Simulation summary

Q: What does r2SCAN+rVV10 give for C₂₂H₁₂N₂O₂S (P1̄)?
A: The field gradient Vzz (S) is 5.47 ×10²¹ V/m², the field gradient's asymmetry (S) is 0.14, the quadrupole coupling size (S) is 9.18 MHz and the highest NQR line (S) is 4.60 MHz.

Q: What does r2SCAN meta-GGA give for Y2NbPt9 (P4/mmm)?
A: The field gradient Vzz (Y) is 0.75 ×10²¹ V/m², the field gradient's asymmetry (Y) is 0.00, the field gradient Vzz (Nb) is -2.18 ×10²¹ V/m², the field gradient's asymmetry (Nb) is 0.00, the quadrupole coupling size (Nb) is 16.9 MHz and the highest NQR line (Nb) is 2.81 MHz.

Task: estimate the r2SCAN meta-GGA result for CoRuRh₆ (P4/mmm).
Answer: field gradient Vzz (Co) 5.04 ×10²¹ V/m², field gradient's asymmetry (Co) 0.00, quadrupole coupling size (Co) 51.2 MHz, highest NQR line (Co) 11.0 MHz, field gradient Vzz (Ru) 0.55 ×10²¹ V/m² and field gradient's asymmetry (Ru) 0.00

Task: estimate the r2SCAN meta-GGA result for Ti₃CuC (Pm3̄m).
Answer: field gradient Vzz (Ti) -12.5 ×10²¹ V/m², field gradient's asymmetry (Ti) 0.00, quadrupole coupling size (Ti) 74.5 MHz, highest NQR line (Ti) 16.0 MHz, field gradient Vzz (Cu) 0.00 ×10²¹ V/m² and field gradient Vzz (C) 0.00 ×10²¹ V/m²

Q: What does r2SCAN+U give for CuTa₂(P₂O₇)₃ (P2₁/c)?
A: The field gradient Vzz (Cu) is -26.4 ×10²¹ V/m², the field gradient's asymmetry (Cu) is 0.26, the quadrupole coupling size (Cu) is 140 MHz, the highest NQR line (Cu) is 70.9 MHz, the field gradient Vzz (Ta) is -4.13 ×10²¹ V/m² and the field gradient's asymmetry (Ta) is 0.38.

Task: estimate the r2SCAN meta-GGA result for La₃CoGa₃Si₂ (P6̄2m).
Answer: field gradient Vzz (Si) -5.46 ×10²¹ V/m² and field gradient's asymmetry (Si) 0.00

Task: estimate the r2SCAN+rVV10 result for Rb4RaCl6 (Cmcm).
Answer: field gradient Vzz (Ra) -18.5 ×10²¹ V/m² and field gradient's asymmetry (Ra) 0.51

Task: estimate the r2SCAN meta-GGA result for KV2SbO8 (C2/m).
Answer: field gradient Vzz (K) -2.15 ×10²¹ V/m², field gradient's asymmetry (K) 0.27, quadrupole coupling size (K) 3.14 MHz, highest NQR line (K) 1.59 MHz, field gradient Vzz (V) -2.58 ×10²¹ V/m² and field gradient's asymmetry (V) 0.77

Task: estimate the r2SCAN meta-GGA result for Y₆AgAl₅ (Cmmm).
Answer: field gradient Vzz (Ag) 0.58 ×10²¹ V/m² and field gradient's asymmetry (Ag) 0.60

Task: estimate the r2SCAN meta-GGA result for Zr2ZnAs (P21/m).
Answer: field gradient Vzz (Zn) -4.77 ×10²¹ V/m², field gradient's asymmetry (Zn) 0.57, quadrupole coupling size (Zn) 14.1 MHz, highest NQR line (Zn) 4.00 MHz, field gradient Vzz (As) 4.17 ×10²¹ V/m² and field gradient's asymmetry (As) 0.85

Q: What does r2SCAN+rVV10 give for BSeF (C2/m)?
A: The field gradient Vzz (B) is -0.67 ×10²¹ V/m², the field gradient's asymmetry (B) is 0.26, the quadrupole coupling size (B) is 0.658 MHz, the highest NQR line (B) is 0.333 MHz, the field gradient Vzz (Se) is -13.2 ×10²¹ V/m² and the field gradient's asymmetry (Se) is 0.75.

Task: estimate the r2SCAN meta-GGA result for MgTi₅Ga₃ (P6₃/mcm).
Answer: field gradient Vzz (Mg) -0.41 ×10²¹ V/m², field gradient's asymmetry (Mg) 0.00, quadrupole coupling size (Mg) 1.99 MHz, highest NQR line (Mg) 0.597 MHz, field gradient Vzz (Ga) -3.16 ×10²¹ V/m² and field gradient's asymmetry (Ga) 0.12

Task: estimate the r2SCAN meta-GGA result for La₄PdSn₈ (Pmm2).
Answer: field gradient Vzz (Pd) 0.97 ×10²¹ V/m², field gradient's asymmetry (Pd) 0.83, quadrupole coupling size (Pd) 15.5 MHz and highest NQR line (Pd) 4.23 MHz

Q: What does r2SCAN meta-GGA give for ZnSbF₇ (Imma)?
A: The field gradient Vzz (Zn) is -9.38 ×10²¹ V/m², the field gradient's asymmetry (Zn) is 0.04, the quadrupole coupling size (Zn) is 27.7 MHz, the highest NQR line (Zn) is 8.30 MHz, the field gradient Vzz (Sb) is -13.0 ×10²¹ V/m² and the field gradient's asymmetry (Sb) is 0.20.

Q: What does r2SCAN meta-GGA give for EuNiAl₄Si₂ (P4/mmm)?
A: The field gradient Vzz (Si) is 1.58 ×10²¹ V/m² and the field gradient's asymmetry (Si) is 0.00.

Q: What does r2SCAN meta-GGA give for YMgRhIn₃ (Pmma)?
A: The field gradient Vzz (Rh) is -2.38 ×10²¹ V/m² and the field gradient's asymmetry (Rh) is 0.24.

Q: What does r2SCAN+rVV10 give for Tl₃LaCe₂Se₆ (C2/m)?
A: The field gradient Vzz (La) is 3.87 ×10²¹ V/m², the field gradient's asymmetry (La) is 0.06, the quadrupole coupling size (La) is 19.3 MHz and the highest NQR line (La) is 4.13 MHz.

Q: What does r2SCAN meta-GGA give for Ti₂Pd₂GaAl (P6̄m2)?
A: The field gradient Vzz (Ti) is -3.91 ×10²¹ V/m², the field gradient's asymmetry (Ti) is 0.02, the quadrupole coupling size (Ti) is 23.4 MHz, the highest NQR line (Ti) is 5.01 MHz, the field gradient Vzz (Ga) is 8.56 ×10²¹ V/m² and the field gradient's asymmetry (Ga) is 0.01.

Task: estimate the r2SCAN+U+rVV10 result for RbLiMnBr₄ (P2₁/m).
Answer: field gradient Vzz (Rb) -2.16 ×10²¹ V/m², field gradient's asymmetry (Rb) 0.13, quadrupole coupling size (Rb) 6.97 MHz, highest NQR line (Rb) 3.49 MHz, field gradient Vzz (Li) -0.056 ×10²¹ V/m² and field gradient's asymmetry (Li) 0.63

Task: estimate the r2SCAN meta-GGA result for ScPtIn₄ (Cmcm).
Answer: field gradient Vzz (Sc) 4.59 ×10²¹ V/m², field gradient's asymmetry (Sc) 0.41, quadrupole coupling size (Sc) 24.4 MHz and highest NQR line (Sc) 5.15 MHz

Task: estimate the r2SCAN meta-GGA result for NaPm(SeO₄)₂ (I4̄m2).
Answer: field gradient Vzz (Na) 0.052 ×10²¹ V/m², field gradient's asymmetry (Na) 0.00, quadrupole coupling size (Na) 0.130 MHz and highest NQR line (Na) 0.065 MHz

Task: estimate the r2SCAN meta-GGA result for LaScCu₂Ga₂ (P3̄m1).
Answer: field gradient Vzz (Ga) 7.22 ×10²¹ V/m², field gradient's asymmetry (Ga) 0.00, quadrupole coupling size (Ga) 29.9 MHz and highest NQR line (Ga) 14.9 MHz

Task: estimate the r2SCAN meta-GGA result for Zn₆Ga₈Al (P3̄1m).
Answer: field gradient Vzz (Zn) 2.76 ×10²¹ V/m², field gradient's asymmetry (Zn) 0.30, quadrupole coupling size (Zn) 8.13 MHz, highest NQR line (Zn) 2.40 MHz, field gradient Vzz (Al) 1.56 ×10²¹ V/m² and field gradient's asymmetry (Al) 0.00

Task: estimate the r2SCAN meta-GGA result for Zr₃RuAl₃Si₂ (P6̄2m).
Answer: field gradient Vzz (Si) -2.28 ×10²¹ V/m² and field gradient's asymmetry (Si) 0.00